Relaxed structures from a DFT study of these cases:
- an O vacancy with added F near the interface of amorphous HfO2 on amorphous Al2O3
- an O vacancy near the interface of amorphous HfO2 on amorphous Al2O3

They can include metastable forms and reference structures, such as a clean host or a free molecule. Learned potentials proposed many of the starting structures, and made any amorphous part.

A periodic cell (Al52FHf40O158, charge +3), relaxed in r2SCAN:
251
Lattice="11 0 0 0 11 0 0 0 23.3476" pbc="T T T"
O 0.723 4.484 0.116
Hf 0.043 6.526 0.187
Hf 1.19 9.469 0.316
Hf 4.675 2.32 0.436
O 2.417 0.143 0.512
O 9.648 3.056 0.502
O 3.746 5.415 0.503
O 7.084 7.249 0.656
Hf 8.146 1.81 0.804
Hf 4.528 9.95 0.871
Hf 8.076 8.924 1.081
O 1.721 7.561 1.162
O 10.048 8.184 1.15
O 4.414 7.798 1.274
O 8.556 10.952 1.521
O 7.489 4.986 1.571
O 0.955 1.871 1.658
Hf 5.357 5.824 1.776
O 6.3 9.794 1.783
O 4.402 1.205 2.03
O 5.072 3.774 1.984
O 10.211 5.627 2.038
Hf 0.041 3.693 2.066
O 0.936 9.747 2.377
O 3.484 9.931 2.558
Hf 2.345 0.678 2.723
O 7.06 1.745 2.66
O 1.689 4.317 2.874
Hf 2.928 8.005 2.996
Hf 10.745 8.158 3.101
O 8.425 8.967 3.173
Hf 8.471 5.22 3.265
O 3.912 6.268 3.259
Hf 7.316 10.841 3.349
O 9.518 3.434 3.495
Hf 5.248 2.598 3.634
O 6.577 6.402 3.565
O 1.277 7.014 3.684
O 3.438 1.825 4.125
O 9.431 6.914 4.188
O 1.242 0.785 4.414
O 7.063 3.939 4.357
Hf 2.51 5.135 4.389
O 8.936 0.443 4.452
O 4.425 4.218 4.647
Hf 7.527 7.901 4.672
O 6.27 9.569 4.704
O 3.184 8.67 4.855
O 10.802 9.03 4.942
Hf 8.393 2.41 4.999
O 6.444 1.481 5.147
Hf 10.741 0.011 5.413
O 1.783 3.532 5.484
Hf 5.877 5.359 5.505
O 7.785 6.076 5.791
Hf 2.601 1.691 6.045
Hf 4.555 9.377 5.988
O 4.153 0.292 6.096
O 10.226 1.948 6.098
O 1.503 6.111 6.053
Hf 10.564 7.205 6.132
O 5.486 7.428 6.053
O 10.181 5.144 6.196
O 4.284 6.584 6.228
O 8.498 8.645 6.217
O 1.466 0.031 6.806
O 8.138 3.174 6.84
O 4.349 2.738 6.96
Hf 0.795 4.241 7.108
Hf 5.68 1.224 7.198
F 3.212 4.869 7.313
O 0.924 8.221 7.358
O 9.979 10.558 7.397
O 6.229 4.98 7.483
Hf 8.472 5.081 7.473
O 7.78 0.801 7.561
Hf 2.586 6.98 7.638
Hf 7.986 9.817 7.675
O 5.909 10.094 7.669
O 1.617 2.462 7.836
O 3.605 8.787 7.835
O 9.532 6.992 7.863
Hf 9.507 1.784 8.029
Hf 0.797 10.017 8.317
O 10.105 3.79 8.382
Hf 4.769 4.049 8.56
O 1.233 5.633 8.555
O 3.905 0.811 8.732
O 5.976 2.421 8.885
O 3.811 6.216 9.334
O 0.042 0.801 9.361
Hf 4.33 9.938 9.423
O 8.397 5.459 9.536
O 8.63 9.269 9.466
Hf 2.223 1.714 9.664
O 3.114 3.662 9.735
O 2.159 10.387 9.834
Hf 9.413 7.209 9.887
O 8.906 2.148 9.973
O 1.639 7.671 9.966
O 0.323 8.36 9.975
O 5.905 8.448 9.989
Hf 1.995 5.296 10.362
O 5.898 10.951 10.447
O 0.783 3.687 10.528
Hf 9.586 3.986 10.527
O 5.576 4.071 10.748
Hf 5.611 1.926 10.83
Hf 4.71 7.114 10.923
O 10.611 5.977 11
Hf 7.327 9.614 11.09
O 3.705 8.863 11.167
Hf 10.195 0.868 11.294
O 3.727 1.591 11.252
O 8.444 7.838 11.514
O 1.3 1.433 11.626
Hf 1.631 9.044 11.635
O 8.267 0.298 11.776
O 3.137 6.134 11.921
O 8.263 4.389 12.028
O 6.245 6.455 12.049
O 10.182 2.711 12.134
Al 6.535 4.684 12.069
O 10.969 10.125 12.092
Al 0.896 3.161 12.247
Al 2.78 1.257 12.749
O 6.47 2.13 12.658
Al 10.766 6.27 12.784
O 1.081 7.502 12.889
O 0.751 4.805 13.034
Al 7.55 7.306 13.011
O 6.887 9.078 12.992
O 2.148 10.453 13.22
Al 8.126 1.352 13.329
O 2.275 2.921 13.376
O 9.105 6.284 13.546
O 4.27 0.642 13.619
Al 2.755 6.623 13.636
O 9.831 0.749 13.673
O 6.592 4.574 13.86
Al 0.31 10.707 13.916
Al 8.379 4.535 14.004
O 3.549 8.224 13.954
Al 5.63 1.58 14.168
O 8.628 2.804 14.306
Al 3.63 10.035 14.29
O 4.384 5.88 14.404
O 7.012 0.491 14.491
Al 1.551 4.106 14.687
O 6.776 7.287 14.737
Al 6.847 9.728 14.657
O 0.875 1.212 14.885
Al 10.22 2.13 14.927
Al 4.913 7.541 14.997
Al 5.378 4.621 15.121
O 1.971 5.851 15.071
O 10.822 9.636 15.211
O 10.834 3.842 15.282
O 5.192 9.494 15.268
O 5.205 2.808 15.379
O 8.222 9.187 15.62
O 8.422 5.198 15.796
O 3.089 10.837 15.774
Al 8.198 7.317 15.923
O 2.402 3.208 15.996
Al 2.195 1.359 16.054
O 9.973 7.078 16.198
O 9.648 1.212 16.328
Al 10.242 5.193 16.427
Al 9.312 10.413 16.378
Al 0.054 8.448 16.501
O 4.304 7.325 16.649
Al 2.288 6.267 16.819
O 5.841 4.896 16.867
Al 4.329 10.331 17.03
O 1.623 7.924 17.144
Al 5.506 2.404 17.156
O 7.246 2.854 17.346
Al 7.63 4.66 17.326
O 0.735 5.492 17.331
O 5.323 0.728 17.352
O 7.342 7.178 17.492
Al 8.505 1.655 17.569
O 10.344 9.681 17.635
O 8.012 10.973 17.623
O 2.503 1.558 17.754
Al 2.545 3.4 17.788
Al 5.594 7.624 17.806
O 9.592 4.383 17.932
O 3.197 5.188 17.919
O 5.498 9.34 18.016
O 2.941 10.08 18.198
O 4.413 3.17 18.416
Al 4.915 4.984 18.457
Al 2.104 8.663 18.68
Al 6.837 10.269 18.696
O 1.172 3.535 18.945
Al 0.161 5.026 19.006
O 9.106 2.064 19.144
O 7.606 5.125 19.067
O 5.332 6.591 19.18
Al 10.688 10.376 19.232
Al 2.68 0.509 19.255
Al 7.97 6.981 19.285
O 0.849 0.635 19.54
O 9.686 6.924 19.513
O 7.569 8.861 19.532
Al 8.812 3.849 19.59
O 0.682 8.998 19.685
O 1.095 6.261 19.935
O 3.062 7.909 19.918
O 6.691 0.434 20.11
Al 0.997 2.299 20.191
O 2.751 1.983 20.303
O 5.365 4.438 20.276
Al 3.981 3.208 20.375
Al 10.987 7.564 20.435
O 9.438 10.78 20.385
Al 8.258 1.283 20.544
O 10.269 4.242 20.531
O 3.794 10.636 20.533
Al 2.671 6.297 20.739
O 7.869 3.063 20.917
Al 5.703 6.091 20.989
O 2.975 4.525 21.097
O 7.255 6.969 21.055
Al 3.97 8.882 21.124
Al 7.213 8.718 21.243
Al 5.274 0.335 21.264
O 5.069 2.258 21.429
O 5.633 9.373 21.647
Al 6.384 3.501 21.656
O 4.3 6.962 21.706
O 0.447 2.387 21.895
Al 9.54 10.609 22.122
O 0.068 8.085 22.161
O 8.458 0.981 22.327
Al 10.343 3.846 22.314
O 1.918 6.323 22.402
O 8.392 9.288 22.445
O 6.332 5.103 22.454
O 9.421 5.528 22.72
O 3.076 8.94 22.754
Al 2.484 4.54 22.866
O 0.064 10.933 22.904
O 5.174 0.439 23.046
O 2.796 2.784 23.223
Al 1.334 1.518 23.251
O 6.617 2.738 23.327
Al 7.754 5.756 23.288
Al 3.291 7.123 23.326

A periodic cell (Al52FHf40O158, charge +4, net moment 1 μB), relaxed in r2SCAN:
251
Lattice="11 0 0 0 11 0 0 0 23.3476" pbc="T T T"
O 0.802 4.484 0.132
Hf 0.121 6.524 0.205
Hf 1.228 9.459 0.319
O 2.452 0.129 0.535
Hf 4.689 2.283 0.479
O 9.699 3.083 0.511
O 3.852 5.379 0.464
O 7.23 7.251 0.624
Hf 8.173 1.881 0.817
Hf 4.574 9.952 0.924
O 10.152 8.209 1.137
Hf 8.166 8.931 1.055
O 1.808 7.556 1.168
O 4.499 7.742 1.282
O 8.605 0.021 1.476
O 7.511 4.941 1.547
O 1.01 1.88 1.676
Hf 5.416 5.749 1.78
O 6.375 9.777 1.756
O 10.275 5.652 2.023
O 4.417 1.125 2.054
Hf 0.131 3.713 2.112
O 5.071 3.73 2.062
O 0.931 9.796 2.355
O 3.484 9.836 2.597
Hf 2.32 0.603 2.739
O 7.07 1.794 2.698
Hf 3.041 7.859 2.947
O 1.73 4.364 2.955
Hf 10.82 8.178 3.122
O 8.556 9.043 3.127
Hf 8.524 5.244 3.229
O 4.049 6.134 3.286
Hf 7.434 10.886 3.287
O 9.566 3.465 3.496
O 6.681 6.471 3.541
Hf 5.207 2.549 3.713
O 1.37 7.03 3.698
O 3.417 1.75 4.155
O 9.449 6.911 4.198
O 1.196 0.771 4.429
O 8.919 0.548 4.524
O 7.178 4.124 4.457
Hf 2.527 5.119 4.565
Hf 7.571 8.015 4.657
O 6.397 9.748 4.68
O 4.455 4.131 4.835
O 3.394 8.509 4.834
O 10.885 9.055 4.926
Hf 8.403 2.531 5.076
O 6.404 1.67 5.256
Hf 5.753 5.605 5.447
Hf 10.704 0 5.461
O 1.782 3.464 5.525
O 7.763 6.234 5.924
O 3.76 6.582 5.878
O 6.039 7.614 6.031
O 4.185 0.18 6.073
Hf 2.522 1.551 6.063
O 1.256 5.976 6.071
O 8.709 8.686 6.147
Hf 4.719 9.252 6.069
O 10.235 2.048 6.181
O 9.922 5.091 6.181
Hf 10.441 7.189 6.16
O 1.386 10.972 6.818
O 4.191 2.649 7.044
O 8.062 3.139 6.967
Hf 0.598 4.138 7.044
Hf 5.702 1.181 7.193
F 3.35 4.897 7.3
O 0.886 8.178 7.338
O 6.134 5.017 7.387
O 9.924 10.589 7.439
O 7.74 0.757 7.576
Hf 8.348 5.049 7.594
Hf 2.506 6.922 7.603
Hf 7.966 9.771 7.609
O 5.9 10.094 7.698
O 1.52 2.433 7.831
O 3.654 8.7 7.834
O 9.47 6.962 7.912
Hf 9.44 1.764 8.095
O 10.018 3.798 8.443
Hf 0.688 9.941 8.391
O 1.242 5.485 8.495
O 3.813 0.86 8.583
Hf 4.776 4.159 8.678
O 5.914 2.437 8.87
O 10.984 0.797 9.399
O 3.942 6.106 9.359
O 8.432 9.245 9.42
Hf 4.268 9.92 9.414
Hf 2.138 1.734 9.641
O 8.328 5.457 9.601
O 3.088 3.624 9.705
O 2.15 10.401 9.768
Hf 9.416 7.304 9.915
O 1.934 7.478 9.912
O 8.838 2.156 10.016
O 5.791 8.472 10.018
O 0.021 8.641 9.978
Hf 1.989 5.286 10.33
O 5.83 10.972 10.383
O 0.751 3.693 10.543
Hf 9.553 4.006 10.557
O 5.561 4.076 10.749
Hf 5.582 1.923 10.824
O 10.579 6.001 11.006
Hf 4.632 7.121 10.968
Hf 7.237 9.625 11.085
O 3.694 1.549 11.195
O 3.615 8.888 11.177
Hf 10.147 0.85 11.324
O 8.384 7.882 11.528
Hf 1.503 8.97 11.485
O 1.26 1.427 11.615
O 8.2 0.289 11.79
O 3.114 6.07 11.951
O 8.226 4.397 12.07
Al 6.498 4.696 12.087
O 6.192 6.46 12.066
O 10.927 10.126 12.129
O 10.148 2.7 12.158
Al 0.866 3.15 12.249
Al 2.743 1.217 12.706
O 6.429 2.138 12.659
Al 10.73 6.266 12.787
O 1.06 7.483 12.866
Al 7.502 7.326 13.008
O 6.788 9.081 12.995
O 0.677 4.78 13.07
O 2.109 10.431 13.194
Al 8.089 1.349 13.344
O 2.26 2.91 13.358
O 4.247 0.614 13.571
O 9.064 6.306 13.561
Al 2.695 6.628 13.63
O 9.785 0.732 13.697
O 6.545 4.556 13.881
Al 0.303 10.69 13.898
Al 8.344 4.529 13.989
O 3.538 8.202 13.96
Al 5.582 1.563 14.145
O 8.597 2.803 14.326
Al 3.58 10.02 14.252
O 4.324 5.851 14.422
O 6.965 0.495 14.504
Al 1.514 4.101 14.674
O 6.739 7.279 14.745
Al 6.802 9.732 14.657
O 0.855 1.219 14.862
Al 10.199 2.126 14.918
Al 4.878 7.512 14.994
Al 5.301 4.576 15.105
O 1.907 5.858 15.076
O 10.814 9.649 15.23
O 10.804 3.841 15.333
O 5.157 9.491 15.301
O 5.157 2.754 15.403
O 8.208 9.191 15.584
O 8.419 5.188 15.795
O 3.098 10.859 15.751
Al 8.184 7.343 15.888
Al 2.179 1.365 16.022
O 2.376 3.219 15.985
O 9.955 7.096 16.195
O 9.664 1.218 16.338
Al 10.231 5.246 16.396
Al 9.314 10.414 16.351
Al 0.046 8.463 16.516
O 4.276 7.297 16.652
O 5.804 4.899 16.84
Al 2.261 6.267 16.809
Al 4.325 10.288 16.997
Al 5.475 2.334 17.167
Al 7.544 4.607 17.223
O 1.61 7.92 17.157
O 7.214 2.829 17.324
O 0.686 5.512 17.364
O 5.345 0.659 17.469
Al 8.489 1.637 17.545
O 7.355 7.194 17.484
O 10.317 9.683 17.647
O 7.983 10.975 17.563
O 2.51 1.557 17.726
Al 2.511 3.385 17.777
Al 5.587 7.598 17.781
O 3.151 5.169 17.904
O 9.549 4.435 17.986
O 5.476 9.295 18.026
O 2.942 10.079 18.175
O 4.408 3.166 18.398
Al 4.857 4.972 18.411
Al 6.761 10.344 18.632
Al 2.124 8.664 18.683
O 1.135 3.535 18.936
O 7.756 5.105 18.969
O 9.105 2.052 19.116
Al 0.194 5.078 19.063
O 5.341 6.539 19.136
Al 2.705 0.51 19.231
Al 8.066 7.165 19.212
Al 10.702 10.392 19.23
O 0.878 0.642 19.532
O 9.761 6.931 19.487
O 7.64 8.97 19.475
Al 8.87 3.778 19.634
O 0.705 9.016 19.683
O 3.102 7.924 19.918
O 1.15 6.276 19.97
O 6.698 0.463 20.096
Al 1.033 2.294 20.195
O 5.475 4.42 20.219
O 2.786 2.002 20.261
Al 4.041 3.197 20.349
O 9.478 10.826 20.403
Al 8.266 1.27 20.542
O 10.298 4.251 20.55
Al 0.043 7.586 20.455
O 3.811 10.651 20.523
Al 2.744 6.312 20.745
O 7.885 3.056 20.913
Al 5.775 6.1 20.942
O 7.298 7.024 20.908
O 3.066 4.535 21.069
Al 4.014 8.905 21.119
Al 7.27 8.776 21.19
Al 5.293 0.343 21.266
O 5.098 2.263 21.432
O 5.685 9.398 21.595
Al 6.409 3.503 21.668
O 4.377 6.963 21.679
O 0.498 2.397 21.899
Al 9.577 10.671 22.144
O 0.154 8.082 22.169
O 8.475 1.028 22.336
Al 10.415 3.855 22.345
O 6.449 5.139 22.388
O 2.006 6.312 22.41
O 8.451 9.316 22.413
O 9.503 5.537 22.715
Al 2.554 4.527 22.85
O 3.163 8.934 22.772
O 0.119 10.95 22.904
O 5.184 0.427 23.053
O 2.84 2.769 23.214
Al 1.367 1.509 23.267
O 6.607 2.77 23.344
Al 7.843 5.737 23.298
Al 3.394 7.111 23.303

A periodic cell (Al52FHf40O158, net moment 1 μB), relaxed in r2SCAN:
251
Lattice="11 0 0 0 11 0 0 0 23.3476" pbc="T T T"
O 0.763 4.508 0.138
Hf 0.07 6.55 0.23
Hf 1.211 9.501 0.343
O 2.429 0.172 0.512
Hf 4.698 2.306 0.465
O 9.681 3.08 0.515
O 3.784 5.434 0.501
O 7.156 7.261 0.63
Hf 8.169 1.849 0.814
Hf 4.555 9.975 0.926
Hf 8.111 8.943 1.096
O 1.764 7.592 1.165
O 10.097 8.224 1.156
O 4.461 7.808 1.288
O 8.602 10.99 1.462
O 7.505 4.973 1.593
O 0.996 1.925 1.679
Hf 5.387 5.815 1.813
O 6.34 9.811 1.786
O 4.421 1.156 2.023
O 5.072 3.764 1.993
O 10.218 5.648 2.024
Hf 0.074 3.754 2.134
O 0.911 9.834 2.357
O 7.067 1.774 2.624
O 3.454 9.918 2.57
Hf 2.357 0.697 2.748
O 1.683 4.405 2.962
Hf 2.963 7.971 3.021
Hf 10.745 8.252 3.149
O 8.483 9.03 3.161
Hf 8.456 5.259 3.343
O 3.946 6.242 3.267
Hf 7.382 10.892 3.363
O 9.547 3.479 3.537
O 6.619 6.464 3.497
Hf 5.281 2.638 3.695
O 1.281 7.095 3.711
O 3.468 1.83 4.134
O 9.47 6.946 4.186
O 7.061 3.966 4.341
O 1.259 0.808 4.425
O 8.973 0.519 4.461
Hf 2.548 5.154 4.541
O 4.46 4.239 4.692
Hf 7.523 7.954 4.714
O 6.375 9.732 4.712
O 3.28 8.616 4.856
Hf 8.397 2.467 5.044
O 10.844 9.096 4.967
O 6.46 1.527 5.134
Hf 10.777 0.064 5.478
O 1.802 3.507 5.507
Hf 5.809 5.553 5.535
O 7.82 6.012 5.704
O 5.86 7.593 5.909
Hf 4.648 9.262 6.046
O 4.165 0.219 6.078
Hf 2.626 1.644 6.088
O 10.233 2.004 6.149
O 1.4 6.065 6.111
O 3.914 6.397 6.141
Hf 10.546 7.191 6.142
O 10.131 5.114 6.202
O 8.626 8.632 6.192
O 1.413 0.03 6.841
O 4.331 2.701 6.935
O 8.106 3.18 6.885
Hf 0.75 4.211 7.12
Hf 5.649 1.201 7.185
F 3.14 4.775 7.367
O 6.201 5.004 7.442
O 0.936 8.203 7.372
O 9.92 10.592 7.426
O 7.744 0.81 7.502
Hf 8.44 5.095 7.483
Hf 7.939 9.822 7.588
O 5.895 10.094 7.689
O 1.605 2.446 7.842
Hf 2.55 6.95 7.762
O 9.525 6.979 7.864
O 3.67 8.716 7.858
Hf 9.448 1.792 8.069
O 10.079 3.787 8.405
Hf 0.661 9.948 8.39
Hf 4.78 4.043 8.57
O 1.202 5.574 8.599
O 3.85 0.789 8.684
O 5.951 2.379 8.887
O 4.074 5.95 9.314
O 10.996 0.832 9.376
O 8.391 9.256 9.39
O 8.379 5.466 9.523
Hf 4.267 9.943 9.452
Hf 2.202 1.669 9.634
O 3.127 3.552 9.741
O 2.117 10.361 9.789
Hf 9.442 7.339 9.88
O 10.995 8.69 9.944
O 8.842 2.181 9.983
O 2.281 7.388 10.024
O 5.768 8.462 10.028
Hf 2.116 5.264 10.358
O 5.86 10.966 10.405
Hf 9.562 4.045 10.518
O 0.743 3.782 10.577
Hf 5.59 1.924 10.847
O 5.593 4.007 10.766
Hf 4.492 7.17 10.9
O 10.517 6.051 11.038
Hf 7.23 9.608 11.068
O 3.711 1.508 11.249
Hf 10.169 0.842 11.294
O 3.657 9.023 11.302
Hf 1.529 8.925 11.402
O 8.352 7.858 11.49
O 1.268 1.45 11.601
O 8.235 0.273 11.775
O 8.224 4.44 12.043
Al 6.486 4.759 12.044
O 3.183 5.952 12.045
O 6.109 6.501 12.038
O 10.132 2.687 12.129
O 10.954 10.125 12.12
Al 0.84 3.169 12.243
Al 2.732 1.219 12.73
O 6.455 2.084 12.682
Al 10.723 6.28 12.793
O 1.095 7.458 12.859
Al 7.459 7.327 12.976
O 6.822 9.094 13.005
O 0.618 4.773 13.113
O 2.108 10.457 13.218
Al 8.105 1.336 13.326
O 2.225 2.914 13.367
O 9.042 6.338 13.575
O 4.23 0.649 13.653
O 9.796 0.726 13.706
Al 2.717 6.615 13.653
O 6.552 4.588 13.845
Al 0.314 10.675 13.882
Al 8.34 4.541 13.968
O 3.519 8.2 14.016
Al 5.611 1.557 14.18
O 8.609 2.811 14.305
Al 3.563 10.022 14.261
O 7 0.482 14.526
O 4.346 5.869 14.505
Al 1.508 4.087 14.683
O 6.73 7.294 14.746
Al 6.819 9.717 14.668
O 0.852 1.202 14.889
Al 10.2 2.114 14.922
Al 4.879 7.533 15.03
Al 5.367 4.612 15.13
O 1.922 5.837 15.086
O 10.811 9.632 15.22
O 5.165 9.503 15.304
O 5.21 2.802 15.393
O 10.821 3.8 15.355
O 8.212 9.173 15.615
O 8.405 5.194 15.796
O 3.054 10.809 15.78
Al 8.194 7.29 15.879
Al 2.181 1.345 16.04
O 2.397 3.201 15.992
O 9.968 7.067 16.206
O 9.645 1.207 16.337
Al 10.233 5.176 16.435
Al 9.312 10.408 16.351
Al 0.041 8.444 16.506
O 4.293 7.352 16.696
Al 2.263 6.255 16.819
O 5.839 4.891 16.881
Al 4.338 10.303 16.996
Al 5.499 2.397 17.16
O 1.611 7.918 17.153
O 5.29 0.726 17.346
Al 7.623 4.659 17.331
O 7.239 2.848 17.369
O 0.715 5.496 17.357
O 7.354 7.174 17.484
Al 8.505 1.651 17.57
O 10.331 9.683 17.639
O 8.003 10.974 17.608
O 2.484 1.552 17.748
Al 2.531 3.39 17.783
Al 5.61 7.628 17.814
O 9.577 4.375 17.939
O 3.185 5.18 17.912
O 5.516 9.342 18.035
O 2.956 10.07 18.2
O 4.405 3.17 18.42
Al 4.901 4.987 18.456
Al 2.114 8.658 18.681
Al 6.86 10.261 18.699
O 1.163 3.537 18.953
Al 0.152 5.04 19.029
O 9.127 2.056 19.14
O 7.611 5.133 19.072
Al 2.692 0.507 19.246
O 5.326 6.589 19.179
Al 10.69 10.374 19.235
Al 8.004 6.984 19.267
O 9.725 6.888 19.503
O 7.64 8.872 19.515
O 0.86 0.627 19.551
Al 8.812 3.846 19.588
O 0.681 8.989 19.676
O 3.064 7.92 19.937
O 1.116 6.253 19.958
O 6.707 0.437 20.098
Al 1.005 2.296 20.198
O 2.757 1.987 20.291
O 5.362 4.446 20.279
Al 3.985 3.211 20.381
O 9.453 10.789 20.396
Al 8.267 1.288 20.538
O 10.263 4.236 20.545
Al 0.005 7.557 20.451
O 3.799 10.646 20.533
Al 2.694 6.308 20.763
O 7.841 3.055 20.874
Al 5.737 6.099 20.983
O 7.276 6.989 21.009
O 2.984 4.53 21.108
Al 3.991 8.893 21.133
Al 7.256 8.729 21.228
Al 5.289 0.333 21.259
O 5.079 2.253 21.415
O 5.668 9.383 21.58
Al 6.385 3.504 21.654
O 4.334 6.971 21.706
O 0.482 2.411 21.908
Al 9.549 10.642 22.143
O 0.079 8.082 22.163
O 8.48 1.025 22.314
Al 10.383 3.872 22.345
O 6.399 5.116 22.428
O 1.954 6.346 22.418
O 8.409 9.313 22.441
O 9.459 5.54 22.723
O 3.124 8.962 22.768
Al 2.517 4.56 22.887
O 0.086 10.953 22.897
O 5.192 0.427 23.038
O 2.834 2.802 23.231
Al 1.358 1.553 23.28
O 6.623 2.747 23.312
Al 7.8 5.736 23.333
Al 3.33 7.147 23.344
